Calculated properties

Q: What does r2SCAN+rVV10 give for an O atom (bonded to H and C; donating an H bond to O) of intact adsorbed acetic acid on hydroxylated monoclinic HfO2(-111), with 2.3 terminal OH, 2.3 bridging OH and 2.3 H2O per nm² (coverage 0.76 per nm²) (remark: at best metastable, as a reacted form is lower)?
A: The d_O-H is 1.08 Å, the d_O-C is 1.28 Å, the H···acceptor distance of the hydrogen bond donated to O is 1.37 Å and the height h above the top non-H atom of the adsorbate-free slab is 0.9 Å.

Task: estimate the r²SCAN result for vacancy-mediated Ag diffusion in niobium disilicide (P6₂22) (substituting for Nb, as a complex with a vacant Nb site) (remark: not checked against measurements).
Answer: vacancy–solute binding energy, positive for attraction 0.19 eV

Q: What does r²SCAN give for an O atom (bonded to 2 Ga and 1 Zn; 3.79 Å from the defect) at an O vacancy (charge +2; the missing O was bonded to 2 Ga and 1 Zn; nearest metals Ga at 1.9 Å, Zn at 2.6 Å, Ga at 2.6 Å, Ga at 3.3 Å and Zn at 3.4 Å) in amorphous InGaZnO_x (In/Ga/Zn molar ratio 1/3/2) (remark: not checked against measurements; a learned potential made the glass; without the cell's charged background, about 0.2 eV higher per unit of positive charge; with the core hole its sign may differ)?
A: The O 1s binding energy shift in the initial-state approximation, relative to the O mean in the pristine film is 0.06 eV and the O 1s binding energy shift without final-state effects, relative to the same atom in the absence of the defect is 0.11 eV.

Task: estimate the HSE06 on r2SCAN geometries result for In₂O₃ (Ia-3) doped with niobium to 9.5×10²⁰ cm⁻³ (3.12% of the indium sites) (charge-neutral periodic doping, site bonded to 6 oxygen atoms, cell fixed to the undoped r2SCAN lattice, dopant site symmetry 2, no spin-orbit interaction) (remark: this method missed its lab check; another form is close in energy, and other methods may prefer it).
Answer: optical bandgap increase with E_F raised rigidly in the undoped host bands to give the same electron count 1.735 eV, optical effective mass of the undoped host in the rigid-band approximation at the same electron concentration 0.440 m0 and unscreened Drude plasma frequency of the pure host with equivalent rigid-band electron doping 2.45 eV

Q: What does r2SCAN with a full core hole give for the mean spectrum of 56 random O atoms in amorphous In₂O₃ (free of defects, 1 eV spectral broadening, measured ZnO peak used as the energy calibration standard) (remark: not checked against measurements; a learned potential made the glass)?
A: The oxygen K-edge photoabsorption cross section at peak 1 of 2 is 1.03 Mb and the maximum cross-section σ_max of O K-edge absorption peak 2 of 2 is 0.71 Mb.

Q: What does HSE06 give for a-La₂O₃/a-HfO₂ interface with a nearby oxygen vacancy (d = 2.2 Å from interface 2 into a-HfO₂, local coordination 4 × Hf, E_F = E_V (a-La₂O₃), μ ref. O₂ molecule) (remark: one site in one model; the defect moves or rebonds away from this site; not converged with the cell's size; a lower structure may be missing; not checked against measurements)?
A: The formation energy of the +2 charge state is -0.93 eV.

Task: estimate the PBEsol result for the band of the antisymmetric Hf-O stretch of O bonded to two Al and Hf (mixed with the Al-O stretch of O bonded to two Al and Hf; one mode per cell) at the reacting site after the step O-H* + O-Hf(OH)3* → (O)2Hf(OH)2* + H2O (earlier: HfCl4 binds at O-H and loses Cl as HCl, then H2O replaces the grafted group's Cl with OH, releasing HCl (three times)) on hydroxylated alpha-Al₂O₃ (0001) carrying 15.3 × 10¹⁴ bridging OH/cm² (cell area 1.4 nm²) (remark: the product may have lower forms).
Answer: average length of the stretching bonds 1.972 Å

Task: estimate the DD-RSH-CAM result for Nb at the Al position (Nb_Al) in CuAu-ordered Ga₀.₅Al₀.₅As (ordered phase of the alloy).
Answer: zero-phonon line energy E_ZPL for capture of an electron by the defect with charge +1 1.50 eV, Franck–Condon relaxation energy on electron trapping by the +1 charge state 0.13 eV, average phonon energy for electron capture in charge state +1 31 meV, lower limit on the Huang–Rhys factor for electron capture by a center of charge +1 4.1, configuration-coordinate crossing-point barrier for electron capture by the +1 charge state 3.72 eV and E_em (radiative e⁻ capture, initial charge +1) 1.37 eV

Q: What does optB88-vdW//rev-vdW-DF2 give for the reaction Al(N(CH3)2)* → Al* + N(CH3)2* on Al-terminated D023-ZrAl3(110) (remark: the same calculation in rev-vdW-DF2 missed its lab check; the barrier may be too low, as DFT didn't follow the whole path)?
A: The forward activation barrier from the adsorbed reactant is 0.59 eV.

Task: estimate the LAK ΔSCF on r2SCAN geometries result for an O atom (neighbours Zn at 2.06 Å (which has 5 O), In at 2.07 Å (5 O), In at 2.13 Å (5 O), In at 2.52 Å (4 O); 3.06 Å from the defect) at an O vacancy holding one H (charge -1; as H on metal; the missing O was bonded to 4 In; nearest metals In at 1.9 Å, In at 2.0 Å, In at 2.3 Å, In at 2.9 Å and Zn at 3.7 Å) in amorphous indium zinc oxide with an atomic In:Zn ratio of 5:1 (remark: not checked against measurements; a learned potential made the glass; it may ionize in a larger cell; metals trap two of the electrons, and in HSE06 such forms are almost never as stable as charge +1; without the cell's charged background, about 0.2 eV higher per unit of positive charge).
Answer: O 1s binding energy relative to the average for oxygen in the defect-free film -0.39 eV

Task: estimate the r2SCAN+rVV10//rev-vdW-DF2 result for SiHI₂ adsorbed on Ni/Si-terminated NiSi(111) precovered with 0.6 iPr-dad per nm² (1.54 nm² cell, iPr-dad: 1,4-diisopropyl-1,4-diazabutadiene) (remark: the same calculation in rev-vdW-DF2 missed its lab check on clean surfaces; an adsorbed state may be short-lived; the clean surface's cell may differ in width).
Answer: shift in adsorption energy vs. the clean surface (positive if weaker) -0.01 eV

Task: estimate the DD-RSH-CAM result for Cr at the Al position (Cr_Al) in ordered In₀.₅Al₀.₅P (P4̄m2) (remark: less sure for a partly filled d or f shell; this method missed its lab check).
Answer: (0/-1) CTL above the VBM 0.66 eV and (0/-1) CTL below the CBM 1.72 eV

Q: What does RPBE//r2SCAN+rVV10 give for the reaction N-H* + WF6 → N-WF5* + HF (first ligand exchange) on TiN(111) capped by a complete NH layer occupying the next N layer's sites (0.93 nm² surface cell) (remark: not checked against measurements)?
A: The adsorption energy before reaction (negative if bound) is -0.53 eV, the energy of reaction between isolated reactants and isolated products is 1.64 eV and the reaction energy at the most stable site found, from separated reactants to separated products is 0.19 eV.

Q: What does binary-encounter-Bethe (BEB) theory on G0W0 levels//ωB97X-D3(BJ) give for gaseous MgI (name: magnesium monoiodide) (remark: not checked against measurements)?
A: The total electron ionization cross section at 8 eV is 0.0767 Å², the total electron ionization cross section at 10 eV is 0.837 Å², the total electron ionization cross section at 12 eV is 2.45 Å², the total electron ionization cross section at 15 eV is 4.63 Å², the total electron ionization cross section at 20 eV is 6.98 Å² and the total electron ionization cross section at 30 eV is 9.20 Å².

Q: What does r2SCAN ΔSCF give for the Cl–vacancy complex (Cl_O–V_Zr) in m-zirconia (charge -1, on the O site with 3 Zr at 2.05 to 2.16 Å, atom: O with 1 Cl at 1.67 Å and 2 Zr at 2.17 to 2.36 Å, 1.7 Å from the defect) (remark: such values missed their lab check)?
A: The O 1s binding energy shift with respect to the corresponding site in the pristine bulk is 2.06 eV, the ΔE_B(O 1s) relative to the perfect-crystal O site average is 1.83 eV, the initial-state O 1s binding-energy shift with respect to the corresponding site in the pristine crystal is 2.00 eV and the final-state term of the O 1s CLS (referenced to the equivalent site in the defect-free bulk) is 0.06 eV.

Task: estimate the HSE06 result for the B–Na complex (B_Si–Naᵢ) in α-quartz silica (charge -1, spin 1/2, about C1 symmetry, nucleus: Si with 4 O at 1.66 to 1.75 Å, with the most spin) (remark: this charge is never the stable one; the isotropic part lacks core polarization).
Answer: ²⁹Si HFC A_xx (principal value of smallest magnitude) -937 MHz, ²⁹Si A-tensor principal component of second-largest magnitude -946 MHz and silicon-29 hyperfine interaction along the principal axis of strongest coupling -1054 MHz